Computed values

| Crystal | Space group | Case | Method | Remark | Result | measured |
|---|---|---|---|---|---|---|
| ordered TiTa0.5Nb1.5 | P-1 | (001) face, t_film = 13.8 Å | r2SCAN | - | surface energy per unit area 2.25 J/m^2 | - |
| NaCl-type barium polonide | - | (110) face, t_film = 12.5 Å | sX-LDA | - | CBM depth below vacuum 2.84 eV | - |
| Ag2SiTe3 | Cmc21 | (010) face, t_film = 7.6 Å | mTASK | - | CBM depth below vacuum 3.35 eV | - |
| Sr2Mn2SnO8 | C2/m | (110) face, t_film = 15.5 Å | HSE06 | - | CBM depth below vacuum 2.99 eV | - |
| Al3B2P5 | R3m | - | HSE06 | - | theoretical largest gap near EF 1.619 eV; theoretical energy gap between occupied and unoccupied states 1.619 eV | - |
| VPt2Pd6 | Fmmm | (100) surface, 7.7 Å film | PBEsol | - | near-Fermi-level density of states (DOS, window half-width ≈ 0.2 eV) 1.158 states/eV per atom | - |
| CdHg4SeSTe3 | Pm | - | PBEsol+D3(BJ) | doubtful: it includes the strain energy of another functional's geometry | formation energy from the elements -0.09 eV per atom | - |
| TaZn8 | I4/mmm | - | r2SCAN | - | average volume per atom 14.4 Å^3/atom | - |
| Fe2Pt2Pd5 | C2/m | - | HISS | - | total magnetic moment per atom 1.04 μB per atom | - |
| RuCuAl3 | I4mm | neutral Al_Ru defect, 25-atom supercell, referenced to the pure elements | PBEsol | - | formation enthalpy 2.40 eV | - |
| Mg5Zn | P-6m2 | (11-20) face, t_film = 9.4 Å | LDA | - | workfunction 3.05 eV | - |
| ordered WS1.5Te0.5 | P2/m | two-dimensional crystal, number of layers: 2 | LDA | - | CBM depth below vacuum 4.65 eV | - |
| CoPt3Ni2 | C2/m | - | PBEsol | - | near-Fermi-level density of states (DOS, window half-width ≈ 0.2 eV) 1.297 states/eV per atom; spin polarisation near the Fermi level -60.57 %; maximum local spin moment 1.873 μB | - |
| BaAu2AlSn | P4/nmm | neutral Sn_Au defect (4-fold site), 30-atom supercell | SOGGA | doubtful: a label or description may not fit the structure that was computed | near-Fermi-level density of states (DOS, window half-width ≈ 0.4 eV) 0.460 states/eV per atom | - |
| Au6Cu5In | - | (001) film, about 13 Å thick ({110} on the underlying cubic axes) | PBEsol | - | lattice parameter a 4.473 Å; lattice parameter b 6.067 Å; mean NN distance 2.648 Å; distance between the outermost atomic planes 11.18 Å | - |
| hafnium indium carbide (Hf2InC) | R3m | (11-20) face, t_film = 8.2 Å | HSE12s | doubtful: it includes the strain energy of another functional's geometry | surface energy per unit area 2.36 J/m^2 | - |
| SrY2Te4 | Cmcm | (110) face, t_film = 8.3 Å | HSE12 | - | theoretical direct band gap 2.778 eV | - |
| CaMg14Zr | P4/mmm | neutral Mg vacancy (site 1 of 5), 32-atom cell | r²SCAN-L | - | near-Fermi-level density of states (DOS, window half-width ≈ 0.4 eV) 0.596 states/eV per atom | - |
| Sn4Ge4Se7S5 | P1 | - | HSE12s | doubtful: the cells may differ in a second way, such as a distortion that only some of them made, so their differences needn't come from the stated change | theoretical Eg 1.87 eV | - |
| Ga4Al3P2As5 | R3m | - | r²SCAN+rVV10 | - | theoretical largest gap near EF 1.391 eV; theoretical energy gap between occupied and unoccupied states 1.391 eV | - |
| V2NiAu | P4/mmm | - | HSE06 | - | near-Fermi-level density of states (DOS, window half-width ≈ 0.4 eV) 0.645 states/eV per atom | - |
| magnesium oxide (MgO) | P63mc | (10-10) face, t_film = 11.3 Å | HSE03 | - | theoretical Eg 3.12 eV | bulk MgO (Fm-3m): band gap 7.7 eV (direct, optical) |
| MnNi3Ga2 | P-3m1 | - | PBEsol | - | lowest Γ-point phonon frequency excluding acoustic modes (imaginary reported as negative) 97.44 1/cm | - |
| Rb3TaS2Se2 | Fmm2 | - | AM05 | - | average volume per atom 35.2 Å^3/atom | - |